DFT results

With r²SCAN, we obtain for LaSc2N3 [P-3] a formation enthalpy of -1.85 eV atom⁻¹.
Calculations on F<sub>8</sub>NbNi [R3] with r2SCAN+U+rVV10 yield a formation enthalpy of -2.70 eV atom⁻¹.
With r2SCAN+U, we obtain for Fe2GaCrO6 [Cm] a formation enthalpy of -1.96 eV atom⁻¹.
With r2SCAN+rVV10, we obtain for Pt<sub>2</sub>Se<sub>4</sub>Te [P2<sub>1</sub>/m] a formation enthalpy of -0.37 eV atom⁻¹.
With r²SCAN, we obtain for Cu<sub>4</sub>MgO<sub>3</sub> [C2/c] a formation enthalpy of -1.01 eV atom⁻¹.
Calculations on BaS<sub>5</sub>SrY<sub>2</sub> [Pnnm] with r²SCAN yield a formation enthalpy of -2.46 eV atom⁻¹.
Calculations on TiWN3 [C2/m] with r²SCAN yield a formation enthalpy of -1.00 eV atom⁻¹.
With r²SCAN, we obtain for Si<sub>2</sub>TiW<sub>3</sub> [C2/c] a formation enthalpy of -0.34 eV atom⁻¹.
With r²SCAN, we obtain for B<sub>3</sub>Ru<sub>2</sub> [P6<sub>3</sub>/mmc] a formation enthalpy of -0.36 eV atom⁻¹.
Calculations on FeCo2Ni [Fm-3m] with r²SCAN yield a formation enthalpy of -0.02 eV atom⁻¹.
Calculations on CNb<sub>3</sub> [C2/m] with r²SCAN yield a formation enthalpy of -0.40 eV atom⁻¹.
Calculations on NTi<sub>6</sub> [P-31c] with r²SCAN yield a formation enthalpy of -0.61 eV atom⁻¹.
Calculations on GeSi2Se6 [Fdd2] with r2SCAN+rVV10 yield a formation enthalpy of -0.44 eV atom⁻¹.
Calculations on Te<sub>3</sub>ZnZr [C2/m] with r2SCAN+rVV10 yield a formation enthalpy of -0.73 eV atom⁻¹.
With r²SCAN, we obtain for Cu<sub>2</sub>O<sub>5</sub>PtRu [P-1] a formation enthalpy of -0.69 eV atom⁻¹.
With r²SCAN, we obtain for Ba<sub>5</sub>P<sub>3</sub>Zr<sub>2</sub> [Imma] a formation enthalpy of -0.79 eV atom⁻¹.